formula	case	theory	remark	Gibbs free energy change on adsorption (harmonic) at 200 °C and 10 Pa [eV]	Gibbs free energy change on adsorption (harmonic) at 300 °C and 10 Pa [eV]	Gibbs free energy change on adsorption (harmonic) at 400 °C and 10 Pa [eV]
Ru(dmbd)(CO)3 adsorbed on Ru(10-15)	dmbd: 2,3-dimethylbutadiene	r²SCAN+rVV10//rev-vdW-DF2	the same calculation in rev-vdW-DF2 missed its lab check on binding energies	-3.15	-2.80	-2.46
AlH2I(ads) on CoAl(110) with Al/Co termination	-	optB88-vdW//rev-vdW-DF2	the same calculation in rev-vdW-DF2 missed its lab check on binding energies; some starts fell apart, so it may be short-lived	-2.20	-1.95	-1.71
CH3I adsorbed on Mo/N-terminated β-Mo2N(001)	-	rev-vdW-DF2	this method missed its lab check on binding energies	-0.06	0.16	0.37
C6H6/Ir(111)	-	rev-vdW-DF2	this method missed its lab check on binding energies	-0.94	-0.66	-0.38